compound, space group, method, binding energy of the exciton by the Wannier-Mott model [eV], radius of the exciton by the Wannier-Mott model [Å]
InCl, Cmcm, the Wannier-Mott model (on r2SCAN's masses and permittivity), 0.083, 14.4
PtSc6Cl10, P-1, the Wannier-Mott model (on r2SCAN's masses and permittivity), 0.215, 5.4